Simulation summary

DD-r²SCAN gives Sc_Sn in rutile tin dioxide (#136) (spin state with total moment 2 μB for defect charge +1 and 1 μB for defect charge 0) (remark: such values missed their lab check) a classical (Franck-Condon) emission energy for radiative electron capture at charge +1 of 1.62 eV and a vertical valence-band-to-defect transition energy, initial charge +1 of 2.37 eV.
HSE06-D3(BJ)//r²SCAN+rVV10 gives the reaction In(OH)3* → In vacancy + In(OH)3(g) at a top In atom (originally bonded to 3 O and 3 F) on fluorinated (111)-oriented slab of bixbyite In2O3 with 3.4 × 10¹⁴ fluorine atoms per cm² (cell area 1.78 nm²) (remark: not checked against measurements) a desorption energy of the etching product of 6.51 eV.
harmonic transition-state theory on rev-vdW-DF2 predicts that the reaction Ru(Me-amd)2* → Ru(CH3NC(CH3)NCH2)(Me-amd)* + H* on Ru(10-15) (Me-amd: N,N'-dimethylacetamidinate) (remark: this method missed its lab check on barriers; the barrier may be far too high, as the path may not begin at the reactant's lowest pose) has a log10(kf/s⁻¹) at 200 °C of 6.1, a log10(kf/s⁻¹) at 300 °C of 7.2, a log10(kf/s⁻¹) at 400 °C of 8.1 and a log10 of the reverse rate coefficient in s⁻¹ per surface site at 300 °C, for unit coverages of the reacting species of 4.5.
r²SCAN + one-dimensional multiphonon theory with HSE06 coupling gives the (Lu_Hf + V_O) complex in baddeleyite-type hafnium oxide (O site with Hf coordination number 3 and average bond distance 2.08 Å, supercell moment 0 μB for charge +1, 1 μB for charge 0, metastable atomic arrangement for charge 0) (remark: the host also self-traps holes; other routes probably dominate; such values missed their lab check badly, and real capture can be far faster) a hole trapping cross-section at room temperature, direct multiphonon mechanism, trap charge 0 before capture of 6.2e-24 cm².
RPBE on rescaled r²SCAN geometries gives a free-standing 1.14 nm thick (110) film of WSi2 (I4/mmm) (5 atomic layers, with 5.6 F atoms/nm² adsorbed in an ordered layer on the top face) (remark: functionals differ widely on its moments) a density of states at the Fermi energy per conductor atom of 0.639 states/(eV atom).
HSE06 on r²SCAN geometries gives a Ga atom (bonded to 4 O; 3.47 Å from the defect) at interstitial H (charge -1; as a hydroxyl; nearest metals Ga at 2.5 Å, Ga at 2.5 Å, Ga at 2.6 Å, Ga at 3.0 Å and Ga at 3.1 Å) in amorphous Ga-Zn oxide (Ga:Zn = 2:1) (remark: such values missed their lab check; a learned potential made the glass; metals trap two of the electrons; includes a lasting rearrangement of the glass; the sign means little, as η is near 1) a C_Q (e²qQ/h) of ⁷¹Ga of -14.8 MHz.
PBEsol gives the band of the Hf-O stretch of OH bonded to Hf (mixed with the bend of OH bonded to Hf; the 3rd highest in wavenumber of 3 such; 2 modes per cell) at the reacting site before the step Hf-O-H* + SiCl4 → Hf-O-SiCl3* + HCl (earlier: HfCl4 binds at O-H and loses Cl as HCl, then H2O replaces the grafted group's Cl with OH, releasing HCl (three times)) on OH-terminated α-cristobalite SiO2(101) with 4.9 single Si-OH groups per nm² (simulation cell of 1.6 nm²) (remark: not checked against measurements) an infrared intensity per cell for polarization perpendicular to the surface of 2.5 km/mol.
RPBE on PBEsol geometries predicts that Rh on Pt's site at the 1/2⟨110⟩ 60° dislocation in platinum (#225) (Burgers vector b = 1/2⟨110⟩, ξ = ⟨110⟩, glide on (111), linear defect density of 1 per 8.3 Å) (remark: the same calculation in r2SCAN missed its lab check in other metals; only the best place tried, as it's hardly bound or is repelled) has a binding energy to the dislocation (positive = attractive) of 0.01 eV.
DD-PBE0 on HSE06 geometries gives the (Ga_Mg + V_O) complex in rock-salt magnesium oxide (charge 0, spin 1/2, about C4v symmetry, nucleus: O with 5 Mg at 2.09 to 2.10 Å and 1 Ga at 2.34 Å, 2.34 Å from the atom with the most spin) an a_iso(¹⁷O) of -63.2 MHz, an A_dip(¹⁷O) (A∥ = A_iso + 2A_dip) of -6.54 MHz, a CQ(¹⁷O) of -0.96 MHz and a net spin within the atom's Voronoi cell of 0.046 electrons.
LAK on r²SCAN geometries gives an O atom (bonded to 4 Zn; 3.46 Å from the defect) at an O vacancy holding one H (charge +1; as H on metal; the missing O was bonded to 4 Zn; nearest metals Zn at 1.9 Å, Zn at 2.0 Å, Zn at 2.1 Å, Zn at 2.7 Å and Zn at 3.4 Å) in amorphous oxide of In and Zn in the atomic ratio 1:3 (remark: such values missed their lab check; a learned potential made the glass) a ¹⁷O C_Q of -1.75 MHz.
CCSD(T)//ωB97X-D3(BJ) predicts that the gas-phase dissociation S(NEtMe)2 → S(NEtMe) + NEtMe (remark: not checked against measurements) has a bond cleavage energy at 0 K of 2.08 eV.
HSE06-D3(BJ)//r²SCAN+rVV10 predicts that the etch step *Al + *NH + HF(g) + H2O(g) → *Al-F + *NH-H + H2O(g) (HF splitting its H-F bond over Al and NH, with H2O as the proton's relay) on AlN(10-10) surface passivated with one fluorine atom on every top-layer aluminum and one hydrogen atom on every top-layer nitrogen (in-plane cell area of 0.93 nm²) (remark: the product has a lower form) has a calculated thin-slab band gap including surface states after the reaction step and removal of any gaseous product of 6.04 eV, a vacuum-referenced energy of the slab's highest occupied state after reaction and desorption of any volatile product of -9.42 eV and a lowest unoccupied eigenvalue of the reacted slab, referenced to the vacuum level, with no gas-phase products present of -3.38 eV.
HSE06 gives In on As's site near the interface of HfO2 on In-terminated InAs(001) (1.1 Å into the InAs from interface 2, the lower cation-terminated (001) face of InAs against HfO2, at a site bonded to 4 In) (remark: one site in one model; this method missed its lab check) an effective electron correlation energy, U_eff, of the defect in charge state -1 of 0.09 eV.
PBEsol on r²SCAN geometries gives vacancy-assisted Zn migration in molybdenum phosphide (#187) (substitutional on the P site, paired with V_P) (remark: the same calculation in r2SCAN missed its lab check) an activation energy for diffusion with a frozen-in vacancy concentration of 1.95 eV.
r²SCAN+rVV10 gives the band of the Hf-Cl stretch of Cl bonded to Hf (mixed with the wag of NH2 bonded to Si; the higher in wavenumber of 2 such; 2 modes per cell) at the reacting site after the step N-H* + HfCl4 → N-HfCl3* + HCl on β-Si3N4(10-10) with 4.5 NH2/nm² and 4.5 NH/nm² (simulation cell of 1.3 nm²) (remark: such values missed their lab check in r2SCAN+rVV10; the product may have lower forms; less sure, as it couples to atoms that were held) an intensity-weighted band centre (harmonic) of 381 cm^-1 and an ω_harm (D in place of H) of 379 cm^-1.
r2SCAN predicts that a free-standing 1.12 nm thick (111) film of ruthenium aluminide (#221) (13-atomic-layer slab, Al termination on both surfaces, ordered O overlayer adsorbed on the upper one at a coverage of 6.5 atoms/nm²) (remark: this method missed its lab check on elements' work functions) has an electron work function W, mean of the top and bottom sides of 5.16 eV.
transition-state theory with Eckart tunneling on ωB97M-V//ωB97X-D3(BJ) predicts that the gas-phase protolysis Pt(MeCp)(CH3)3 + (CH3)3CNH2 → Pt((CH3)3CNH)(MeCp)(CH3)2 + CH4 (remark: this method missed its lab check on rates) has a base-10 logarithm of the high-pressure-limit probability of reaction per collision at 100 °C of -33.2, a base-10 logarithm of the high-pressure-limit probability of reaction per collision at 200 °C of -27.8, a base-10 logarithm of the high-pressure-limit probability of reaction per collision at 300 °C of -24.1 and a base-10 logarithm of the high-pressure-limit probability of reaction per collision at 400 °C of -21.5.
harmonic transition-state theory on r²SCAN+rVV10//rev-vdW-DF2 gives the reaction Al(CH3CH(CH2)CH3)(acac)* → Al(CH3CH(CH2)CH3)* + acac* on Al-terminated NiAl(100) (acac: acetylacetonate) (remark: the same calculation in rev-vdW-DF2 missed its lab check on barriers) a log10(kf/s⁻¹) at 200 °C of 1.5, a log10(kf/s⁻¹) at 300 °C of 3.6, a log10(kf/s⁻¹) at 400 °C of 5.1 and a log10 of the reverse rate coefficient in s⁻¹ per surface site at 300 °C, for unit coverages of the reacting species of 5.5.
r2SCAN predicts that the (Si_Al + H_i) complex in α-alumina (M_tot = 1 μ_B at q = +1, M_tot = 0 μ_B at q = 0, metastable state at q = 0) (remark: one charge is never the lowest (negative U); such values missed their lab check) has an E(q = +1, Req of q = 0) − E(q = +1, Req of q = +1) of 2.36 eV, a mean number of phonons emitted (Huang–Rhys factor) on relaxing in charge state +1 from the charge 0 geometry of 41, an effective phonon energy at charge +1, +1/0 configuration coordinate of 53 meV, an E(q = 0, Req of q = +1) − E(q = 0, Req of q = 0) of 2.34 eV, a mean number of phonons emitted (Huang–Rhys factor) on relaxing in charge state 0 from the charge +1 geometry of 40 and an effective phonon energy at charge 0, +1/0 configuration coordinate of 54 meV.
r²SCAN on HSE06 geometries predicts that the (Al_La + Al_La) complex in hexagonal lanthanum oxide (#164) (charge +1, spin 1/2, about C1 symmetry, nucleus: La with 7 O at 2.35 to 2.88 Å, 2.75 Å from the atom with the most spin, mean of 2 alike) (remark: the isotropic part lacks core polarization) has an isotropic HFCC for lanthanum-139 of -16.6 MHz and an anisotropic HF constant b of ¹³⁹La (defined by A∥ = a + 2b) of -0.98 MHz.
LAK with a full core hole on r²SCAN geometries predicts that the mean spectrum of 8 random O atoms in amorphous oxide of In and Ga in the atomic ratio 2:1 (defect-free, melt-quenched sample 1, broadened by 1 eV, energy scale aligned to the experimental peak of ZnO) (remark: such values missed their lab check; a learned potential made the glass) has an O K-edge XANES onset energy at σ = 0.25 Mb of 531.99 eV, a centroid energy of the O K-edge absorption spectrum between 528 and 548 eV of 538.45 eV, an energy of the 1st of 3 peaks in the oxygen K-edge X-ray absorption spectrum of 534.2 eV, an energy of the 2nd of 3 peaks in the O K-edge XANES of 536.8 eV and an O K-edge XANES peak position (peak 3 of 3) of 545.4 eV.
r2SCAN predicts that As on Si's site next to a vacancy of Si in 4H-SiC (P63mc) (on the quasi-cubic site of Si and the quasi-cubic site of Si, net spin 2 μB at charge -1 and 1 μB at charge -2) (remark: the spin is unsure; from an extrapolated curve; such barriers missed their lab check, and real ones can be far lower) has a classical thermal barrier for electron capture from the 1D configuration-coordinate model, starting charge state -1 of 0.16 eV.
BEEF-vdW on rescaled rev-vdW-DF2 geometries gives Mg_Si in ScSi(010) (Sc-terminated, site depth 2.1 Å) (setting with b > a > c) (remark: the same calculation in rev-vdW-DF2 missed its lab check on pure metals) a substitutional energy of Mg at the Si site (μ_Mg and μ_Si from the pure solids) of 2.19 eV and an E_seg (vs. equivalent site 5.4 Å deep, negative when this site is preferred) of -0.20 eV.
RPBE gives B at the Σ19 (331) symmetric tilt boundary about the [1-10] axis in fcc Cu (one segregated atom for every 1.11 nm² of boundary) (remark: only its sign in r2SCAN was checked against measurements) a change in ideal work of separation per segregant atom, Rice-Wang thermodynamic model, segregant at its most favourable site on either fracture surface (negative if embrittling) of 0.88 eV.
PBEsol ΔSCF on r²SCAN+rVV10 geometries predicts that a Ga atom (in C2H5Ga; bonded to C, and to 3 Ir of the surface) of reacted GaEt3 (split into C2H5Ga (on Ir) and 2 × C2H5 (on Ir)) on clean Ir(111) surface (at a coverage of 0.98/nm²) (remark: not checked against measurements; other products may be lower) has a ΔBE Ga 2p3/2 + φ (ref. Ga bonded to 3 C in gaseous GaEt3, φ of the adsorbate-free surface) of -0.95 eV.
PBEsol on rescaled r²SCAN geometries gives P migration by the interstitial mechanism in HfN (Fm-3m) (at rest P takes a site of N and pushes that atom out) (remark: not checked against measurements; the small cell strains the interstitial, raising its energy; the small cell strains the saddle, raising its energy) a migration energy for three-dimensional diffusion excluding zero-point energy of 2.99 eV and a 3D diffusion barrier with r2SCAN zero-point correction of 2.96 eV.
rev-vdW-DF2 predicts that diffusion of subsurface F toward the Si-terminated ZrSi2(021) surface (c < a < b setting, F overlayer of 4.9 nm⁻² (3/cell), least-bound adatom moving from its lowest-energy site at 2.58–5.16 Å depth to its lowest-energy site at ≤ 2.58 Å, the rest remaining on the surface) (remark: not checked against measurements; the saddle leads to a state with another adatom moved) has an effective barrier for the overall process, ZPE not included of 0.49 eV, a zero-point energy (ZPE) contribution to the activation barrier of -0.02 eV and a pre-exponential factor at 300 °C of 6.3e+12 s⁻¹.
harmonic transition-state theory on rev-vdW-DF2 predicts that the reaction Rh(Me-amd)(CO)2* + O* → Rh(CH3NC(CH3)NCH2)(CO)2* + OH* on Rh(111) precovered with 10.2 O per nm² (1.57 nm² cell, Me-amd: N,N'-dimethylacetamidinate) (remark: this method missed its lab check on clean surfaces' barriers; the barrier may be too high, as the path starts above the reactants' lowest state; may be too fast, as any rise to the separated fragments isn't counted) has a log10 k_fwd (s⁻¹ per site, unit coverages) at 200 °C of 2.6, a log10 k_fwd (s⁻¹ per site, unit coverages) at 300 °C of 4.7 and a log10 k_fwd (s⁻¹ per site, unit coverages) at 400 °C of 6.2.
a mean-field microkinetic model on rev-vdW-DF2 (worse than guessing on published processes) gives thermal ALD of Mo on Mo(110) from Mo(PhMe)2, then NH3, then H2 (doses: 10 Pa for 2 s then 100 Pa for 10 s then 100 Pa for 10 s, with 5 s purges) (remark: this model missed its lab check; the model has no sink for the precursor's carbon, so any that stays limits growth; no growth of Mo, with solid MoC favoured; that may be false, as this functional puts deposition too far uphill) a net per-cycle Mo growth at 400 °C of 0.027 atoms/nm².
PBEsol on HSE06 geometries gives the (Ca_Y + Zr_Y) complex in cubic yttrium oxide (#206) (charge -1, spin 1/2, on the Y site with 6 O at a mean 2.28 Å and the Y site with 6 O at a mean 2.28 Å, about C1 symmetry, nucleus: Zr with 6 O at 2.14 to 2.29 Å, part of the defect and with the most spin) a net spin within the atom's Voronoi cell of 0.203 electrons.
PBEsol predicts that a cluster of 4 platinum atoms on the otherwise adsorbate-free (110) face of rutile TiO2 (most favorable adsorption geometry found, cluster unreacted with the surface) (remark: the same calculation in r2SCAN+rVV10 missed its lab check; the program warned about an electronic state; depends on the slab's thickness) has an average binding energy per atom of the supported cluster, free-atom reference (positive = bound) of 4.37 eV.
B3LYP-D4/C-PCM with no outer waters gives the monoanion [Au(C3H2O4)2]⁻ in water solution (square planar, singlet, ligand bound by 4 carboxyl O; ligand, in any protonation state: malonate) a highest harmonic vibrational frequency of 3176 cm^-1.